Crystal & Space group & System & Method & Remark & Result \\
\hline
Cu & - & (311) surface, 14.0 Å film & LDA & - & DOS near E_F (about ±0.2 eV) 0.320 states/eV per atom \\
TiSi & Cmmm & (010) surface, 10.5 Å film & PBEsol & - & DOS near E_F (about ±0.2 eV) 0.708 states/eV per atom \\
TaW & Pm-3m & - & PBE & - & DOS near E_F (about ±0.2 eV) 0.731 states/eV per atom; average v_F 6.771 10⁵ m/s \\
rock-salt HfC & Fm-3m & (001) surface, 4.6 Å film & PBEsol & doubtful & DOS near E_F (about ±0.2 eV) 0.121 states/eV per atom \\
AuCuIn & Cmcm & (001) surface, 9.1 Å film & PBE & - & DOS near E_F (about ±0.2 eV) 0.414 states/eV per atom \\
InSn & P63/mmc & (10-10) surface, 4.0 Å film & r2SCAN & doubtful & DOS near E_F (about ±0.2 eV) 0.681 states/eV per atom \\
B19 MoIr & Pmma & (100) surface, 13.4 Å film & PBE & - & DOS near E_F (about ±0.2 eV) 0.775 states/eV per atom \\
Nb2CO & P-6m2 & (11-20) surface, 4.5 Å film & PBE & - & DOS near E_F (about ±0.2 eV) 0.872 states/eV per atom \\
ScS & - & (110) film, about 11 Å thick, with In for the outermost Sc & PBEsol & - & DOS near E_F (about ±0.2 eV) 0.269 states/eV per atom \\
B2 TiRu & - & - & PBEsol & - & DOS near E_F (about ±0.2 eV) 0.263 states/eV per atom; average v_F 6.845 10⁵ m/s \\
Hf2Ge & - & (101) thin film, about 8 Å thick, with Li for the outermost Hf & PBE & - & DOS near E_F (about ±0.2 eV) 0.785 states/eV per atom \\
Al2Ti & Fm-3m & (111) surface, 7.1 Å film & PBE & doubtful: the cells may differ in a second way, such as a distortion that only some of them made, so their differences needn't come from the stated change & DOS near E_F (about ±0.2 eV) 1.041 states/eV per atom \\
Nb2AlN3 & C2/m & (100) surface, 14.0 Å film & r2SCAN & - & DOS near E_F (about ±0.2 eV) 0.314 states/eV per atom \\
rock-salt NbC & - & - & PW91 & - & DOS near E_F (about ±0.2 eV) 0.372 states/eV per atom; average v_F 7.955 10⁵ m/s \\
CoFe & P-6m2 & - & PBE & doubtful & DOS near E_F (about ±0.2 eV) 1.828 states/eV per atom; average v_F 2.452 10⁵ m/s \\
Th2SiGe & Pmc21 & - & PBEsol & - & DOS near E_F (about ±0.2 eV) 0.617 states/eV per atom; polycrystalline shear modulus in the Voigt-Reuss-Hill approximation 38.99 GPa; VRH-averaged elastic modulus E 103.4 GPa; Poisson's ratio (Voigt–Reuss–Hill average) 0.326; longitudinal wave velocity of the polycrystalline aggregate 3.950 km/s; v_t (polycrystal) 2.006 km/s \\